Simulation summary

Crystal	Symmetry	System	Functional	Remark	Result
moganite (silica)	-	(010) biaxial strain, ε = -0.8%	MACE-MPA-0 (machine-learned potential)	-	E(ε) − E(0) 0.458 meV atom⁻¹; mean biaxial stress (tension positive) -0.668 GPa
UBi2O6	P-3m1	(0001) in-plane biaxial strain of +1.5%, no out-of-plane cell relaxation	PBEsol	-	E(ε) − E(0) 6.858 meV atom⁻¹; mean biaxial stress (tension positive) 5.169 GPa
indium β-alumina (InAl11O17)	-	(10-10) biaxial strain, ε = +1%	PBEsol	-	E(ε) − E(0) 2.053 meV atom⁻¹; mean biaxial stress (tension positive) 3.016 GPa
NiAgGa4	P4/mmm	-2% uniaxial strain parallel to [001]	BEEF-vdW	doubtful	E(ε) − E(0) 1.157 meV atom⁻¹